Formula & Space group & Case & Functional & Remark & Result \\
\hline
cubic Y2O3 & Ia-3 & N on O's site next to N on O's site, charge +1, spin 1/2, about C2 symmetry, nucleus: O with 4 Y at 2.24 to 2.33 Å, 2.97 Å from the atom with the most spin, mean of 2 alike & PBEsol on HSE06 geometries & - & a_iso(¹⁷O) 0.43 MHz; ¹⁷O anisotropic hfi parameter (A∥ − a)/2 -0.14 MHz; ¹⁷O NQCC -1.08 MHz; spin density integrated over the atom's Voronoi cell -0.001 electrons \\
bare WC(0001), ending in W & - & ordered monolayer of the phosphonic acid C10H6F17O3P (R-PO(OH)2 → RPO3H* + ½ H2, R = 1H,1H,2H,2H-perfluorodecyl), 2.28 molecules/nm², 1 per cell & rev-vdW-DF2 & this kind of calculation missed its lab check; such tilts were far too large & off-normal tilt of the molecular chains 58 degrees \\
rutile (titania) & - & Tc-for-Ti substitution (Tc_Ti), charge -2, spin 3/2, about Cs symmetry, nucleus: Tc with 6 O at 1.97 to 2.06 Å, part of the defect and with the most spin & DFT-HSE06 & transition-metal guests' couplings missed their lab check; this charge is never the stable one; the orbital term is left out, and may be large & isotropic hyperfine coupling constant a_iso of ⁹⁹Tc -244 MHz; ⁹⁹Tc dipolar hyperfine constant b (A∥ = a + 2b) 40.6 MHz \\
pristine Si(001)(2×1) & - & band of the Ge-Si stretch of SiH3 bonded to Ge (one mode per cell) at the reacting site after the step SiH4(g) → SiH3* + H* (at neighbouring atoms of two dimers in one row (bare Si and bare Ge)), simulation cell of 2.4 nm² & rev-vdW-DF2 & the product may have lower forms & harmonic wavenumber 337 cm⁻¹ \\
Zn_Al near the a-Al2O3/a-In3GaZn2O8 interface & - & site in the amorphous Al2O3 film, 2.3 Å off interface 2, CN = 4 (O) & HISS & one site in one model; the same calculation in HSE06 missed its lab check & Fermi level above the amorphous In3GaZn2O8 VBM at which charge states 0 and -1 have equal formation energy 1.14 eV \\
clean nickel (111) surface & - & ordered monolayer of the carboxylic acid C9H18O2 (R-COOH → RCOO* + ½ H2, R = octyl), 5.5 molecules/nm², 2 per cell & rev-vdW-DF2 & - & N_gauche in the tails 0 per cell; average number of molecule–surface bonds 2 per molecule; mean bonding distance between oxygen in the molecule and nickel in the surface 1.94 angstrom \\
oxidative addition IrH(PF3)3(g) + HCl(g) → IrH2Cl(PF3)3(g) & - & - & ωB97X-D3(BJ) & - & first reactant's Hirshfeld charge on iridium -0.23 e; Cl–H interatomic distance for the bond undergoing reaction in the second reactant 1.28 angstrom; MBO(Cl–H) for the reacting bond in the second reactant 0.99; Hirshfeld charge at the Cl center of the second reactant -0.13 e \\
amorphous oxide of In and Ga in the atomic ratio 2:1 & - & O atom (bonded to 2 In and 1 Ga at 1.84 to 2.11 Å), no defects, quench #8 & r²SCAN with semicore states & such values missed their lab check; a learned potential made the glass & ¹⁷O C_Q 4.69 MHz \\
reaction Rh(MeCp)(chd)* → Rh(chd)* + (MeCp)* on Rh(111) precovered with 7.6 CO per nm² & - & 1.57 nm² cell, chd: 1,3-cyclohexadiene & r²SCAN+rVV10//rev-vdW-DF2 & the same calculation in rev-vdW-DF2 missed its lab check on clean surfaces' barriers; any barrier to entering the layer is left out; the saddle is mainly another motion than the bond's breaking; the slab's lower magnetic state isn't used & transition-state energy relative to the gas-phase reactant -2.31 eV \\
ZrSSe stacked AbC AcB on a ZrSe2 layer, its Se side down and S side up (Se-Zr-S) & - & anion positions in capital letters, lowest plane first, strained to remove the lattice mismatch & r²SCAN+rVV10 & not checked against measurements & d_int (distance between the layers' facing atomic planes) 3.161 angstrom; dipole potential step (upper vacuum relative to lower vacuum) 148.0 mV; interlayer shear phonon frequency with the layers treated as rigid 14.5 cm⁻¹; LB mode frequency (rigid-layer approximation) 32.6 cm⁻¹; areal density of electrons transferred from the bottom to the top layer -1.39 ×10¹² cm⁻² \\
As vacancy near the interface of Al2O3 on an As-terminated GaAs(001) surface & - & 3.6 Å into the GaAs from interface 1, the upper As-terminated (001) face of GaAs against Al2O3, at a site bonded to 4 Ga & DFT-HSE06 & one site in one model; the defect moves or rebonds away from this site; not converged with the cell's size; this method missed its lab check & effective electron correlation energy, U_eff, of the defect in charge state -1 0.78 eV; effective electron correlation energy, U_eff, of the defect in charge state -2 -0.30 eV \\
amorphous oxide with a metal composition of In:Ga:Zn = 2:1:3 & - & O atom (bonded to 1 In and 2 Zn; to 1 In and 3 Zn without the defect; 3.12 Å from the defect) at an O vacancy holding one H (charge -1; as H on metal; the missing O was bonded to 3 In and 1 Zn; nearest metals In at 2.0 Å, Zn at 2.4 Å, In at 2.4 Å, In at 2.5 Å and Zn at 2.9 Å) & DFT-r2SCAN & not checked against measurements; a learned potential made the glass; metals trap two of the electrons, and in HSE06 such forms are almost never as stable as charge +1; includes a lasting rearrangement of the glass; without the cell's charged background, about 0.2 eV higher per unit of positive charge; with the core hole its sign may differ & O 1s BE shift (initial state only) vs. mean O BE of the defect-free film -0.34 eV; initial-state chemical shift of the O 1s XPS binding energy from the same atom's defect-free value -0.56 eV \\
step HCHO* → HCO* + H* on DMBD-precovered Ru(0001) (1.3 DMBD/nm²) & - & 1.59 nm² cell, dmbd: 2,3-dimethylbutadiene & RPBE//rev-vdW-DF2 & an adsorbed state may be short-lived & reverse barrier height, Eb,rev, from products at infinite separation on the surface 0.55 eV \\
ScF3(100) (6-fold coordinated site) & - & reaction Sc* + 3 F* + 2 CH3OH(g) → Sc vacancy + ScF(OCH3)2(g) + 2 HF(g) at a top Sc atom (originally bonded to 6 F), cell area 1.62 nm² & rev-vdW-DF2//r²SCAN+rVV10 & r2SCAN+rVV10 missed its lab check on which materials etch; includes a rearrangement of the surface; the vacancy's form may be peculiar to r2SCAN+rVV10 & overall energy of reaction per atom etched 5.32 eV \\
third intermediate in the aqueous cleavage of the Si-O bond of SiF3-OSi(OH)3 (a cluster model of SiO2) by acid hydrolysis with H3O⁺ & - & 4 further explicit waters, etchant at 1 mol/L, associative path; at this point: adduct & ωB97M-V/SMD//B3LYP-D4 & - & Wiberg bond index of the Si–O bond to the leaving group 0.30; IAO charge on the central Si atom 2.05 e; IAO charge on the leaving O -0.85 e \\
amorphous HfO2 on an amorphous InGaZn4O7 substrate & - & O vacancy (charge 0; 2.0 Å into the amorphous InGaZn4O7 from the interface; nearest its centre are Zn at 1.6 Å, Ga at 2.0 Å and Zn at 2.0 Å) in a stack & PBEsol on HSE06 geometries & atoms' shifts narrowly missed their lab check; one small model of the interface; includes a wider rearrangement of the stack; atoms move off their sites & initial-state shift in the 3d binding energy of one indium atom caused by the defect centered 3.6 Å away 0.11 eV; change in O 1s binding energy on introducing the defect (initial-state model, single-atom value, 3rd highest among 3 kinds of site 3.6 Å from the defect centre) -0.83 eV; initial-state contribution to the defect-induced O 1s binding-energy shift ΔEB of an individual atom 3.6 Å from the defect center (algebraically 2nd highest of 3 distinct shifts at that distance) -0.06 eV; defect-induced initial-state O 1s binding-energy shift for one atom 3.6 Å from the defect center (highest value among 3 site types at that distance) 0.03 eV \\
saturated AlN(10-10) with one Al–OH bond per topmost Al and one N–H bond per topmost N & - & band of the antisymmetric Al-N stretch of NH bonded to three Al (one mode per cell) at the reacting site after the step O-H* + HfCl4 → O-HfCl3* + HCl, simulation cell of 0.9 nm² & rev-vdW-DF2 & the product may have lower forms & mean bond length ⟨r⟩ of the stretching bonds 1.884 angstrom \\
Si3≡Si• dangling bond near the HfO2/Si(001) interface & - & 0.7 Å into the Si from interface 2, the lower (001) face of Si against HfO2, total charge 0, reaction: Si• + HF → Si-F + H & r²SCAN+rVV10 & one path at one site in one model; the released atom ends up bonded, not free; the reactants have a lower arrangement; a carrier stays in the bands, so the reacting atoms have another charge; not checked against measurements & reaction energy, ΔE -0.77 eV \\
VN (vanadium mononitride) & P-6m2 & vacancy-mediated migration of Ga, replacing vanadium, with a vanadium-site vacancy as its partner & PBEsol on r²SCAN geometries & not checked against measurements; a structure wasn't relaxed in its final electronic state & solute–vacancy binding enthalpy at 0 K (positive when the pair is bound) 0.53 eV \\
cubic zinc(II) sulfide & - & As-for-Zn substitution (As_Zn) & DFT-HSE06 & - & 0–0 transition energy for hole capture starting from charge state 0 2.00 eV; relaxation energy for hole capture in charge state 0 0.88 eV; average phonon energy ⟨ħω⟩ for hole trapping at a defect of charge 0 19 meV; Huang–Rhys factor (lower bound) for hole capture in the 0 charge state 45.7; ΔEb (classical, nonradiative hole capture, q = 0) 0.36 eV; Eem (radiative h⁺ capture, initial charge 0) 1.12 eV \\
InGaZnO4 (indium gallium zinc oxide) & P2/m & Re-for-Ga substitution (Re_Ga), Ga and Zn ordered in rows, charge +2, spin 1, about Cs symmetry, nucleus: O with 1 Re at 1.86 Å, 1 Ga at 1.99 Å and 1 Zn at 2.11 Å, 1.86 Å from the atom with the most spin, mean of 2 alike & r²SCAN on HSE06 geometries & - & ¹⁷O NQCC 6.14 MHz; spin density integrated over the atom's Voronoi cell 0.111 electrons \\
Ge(110):H (1 ML H on the top Ge atoms) after adsorption of 17.7 O per nm² & - & removal of one surface atom as Ge(g), cell area 1.36 nm² & HSE06//r²SCAN+rVV10 & not checked against measurements; a rebuilt layer, which a real surface needn't reach; an upper bound & lowest removal energy found among the sites, with any ligands supplied by the surface 8.31 eV \\
initially bare tetragonal SrTiO3(001), SrO-ended, after replacing 2.5 O per nm² by S & - & reaction O(surface) + 1/2 S2(g) → S(surface) + 1/2 O2(g), cell area 1.21 nm² & HSE06//r²SCAN+rVV10 & not checked against measurements & coverage-averaged reaction energy, 0 → this coverage 0.45 eV \\
reaction AlH(Cp)* → AlH* + (Cp)* on Al/Cu-terminated η2-CuAl(001) (axes b < c < a) & - & - & r²SCAN+rVV10//rev-vdW-DF2 & the same calculation in rev-vdW-DF2 missed its lab check & activation barrier relative to the adsorbed reactant 0.31 eV \\
clean silver (111) surface & - & ordered monolayer of the thiol C6HF5S (R-SH → RS* + ½ H2, R = pentafluorophenyl), 2.78 molecules/nm², 1 per cell & BEEF-vdW on rev-vdW-DF2 geometries & not checked against measurements; without the metal adatoms that real thiolates bind & reaction energy per molecule relative to the uncoated surface and gas-phase molecules (negative = favorable) -0.71 eV \\
NbN (niobium mononitride) & P-6m2 & Ir dissolved, rich limits from the elemental reference phases or the onset of spontaneous vacancy formation, neglecting secondary compound phases & optB86b-vdW on r²SCAN geometries & not checked against measurements & activation energy for interstitial diffusion at equilibrium under Nb-rich conditions, referenced to the most stable site 8.42 eV; activation energy for interstitial diffusion at equilibrium under N-rich conditions, referenced to the most stable site 11.09 eV \\
the reaction cyclo[C(CHCH3)CHCHCHCH]* → cyclo[C(CHCH2)CHCHCHCH]* + H* on Ni/Si-terminated NiSi(010) (axes b < a < c) & - & - & rev-vdW-DF2 & this method missed its lab check & activation barrier relative to the adsorbed reactant 1.36 eV; transition-state energy relative to the gas-phase reactant -1.77 eV \\
(101) surface of α-cristobalite SiO2 with 4.9 Q³ silanols/nm² & - & gain peak (mostly the umbrella of CH3 bonded to C) in the infrared difference spectrum (after less before, reacting groups only, field normal to the surface, 20 cm-1 line width) of the step O-MoCl4* + AlEt3 → O-MoEtCl3* + AlEt2Cl (earlier: MoCl5 binds at O-H and loses Cl as HCl), simulation cell of 1.6 nm² & r²SCAN+rVV10 & such values missed their lab check in r2SCAN+rVV10; the product may have lower forms & harmonic wavenumber 1383 cm⁻¹ \\
amorphous In-Ga-Zn oxide (In:Ga:Zn = 1:3:2) & - & nearest metal to an H on metal at an O vacancy holding one H (charge +1) & r²SCAN ΔSCF & not checked against measurements; a learned potential made the glass; some sites include a lasting rearrangement of the glass & Ga 2p binding energy shift scatter (1σ, 18 sites where the selected atom is Ga) 0.26 eV \\
a Ga dangling bond (backed by three N) near the interface of HfO2 on GaN(0001) & - & 0.7 Å into the GaN from interface 1, the Ga face, (0001), of GaN against HfO2, total charge 0, reaction: Ga-H + HF → Ga-F + H2 & HISS & one path at one site in one model; not checked against measurements & ΔE‡ (forward) 0.60 eV; reverse reaction barrier 1.16 eV; reaction energy, ΔE -0.56 eV \\
MgO (magnesia) & Fm-3m & Zr-for-Mg substitution (Zr_Mg), charge 0, spin 1, about D4h symmetry, nucleus: O with 5 Mg at 1.98 to 2.12 Å and 1 Zr at 2.28 Å, 2.28 Å from the atom with the most spin, mean of 2 alike & PBEsol on HSE06 geometries & a mean over unlike nuclei or directions & a_iso(¹⁷O) -3.46 MHz; ¹⁷O anisotropic hfi parameter (A∥ − a)/2 2.94 MHz; ¹⁷O NQCC -0.23 MHz; spin density integrated over the atom's Voronoi cell 0.100 electrons \\
Si(NH2)3(OCH3) + NH3 → Si(NH2)4 + CH3OH (gas-phase protonolysis) & - & - & r²SCAN-D4//ωB97X-D3(BJ) & - & heat of reaction ΔH at 298 K 49.3 kJ/mol \\